Calculated properties

Task: estimate the PET-OMat-S (machine-learned potential) result for a selenium dopant on an iodine site (site 2 of 2) in ordered RuBr₁.₅I₁.₅ (space group Amm2) (substituted fraction x = 1/12) (remark: doubtful: it includes the strain energy of another functional's geometry).
Answer: energy of substitution 0.1 eV

Q: What does DFT-PBE give for the (010) facet of KSb₂ (space group C2/m) (thickness t = 8.4 Å)?
A: The surface energy per unit area is 0.3 J/m2.